| Formula | Case | Method | Lowest optical-branch frequency at the BZ center (negative for an imaginary mode) [cm-1] |
|---|---|---|---|
| orthorhombic MoB | +0.8% biaxial strain in the (001) plane | DFT (r2SCAN) | 189.4 |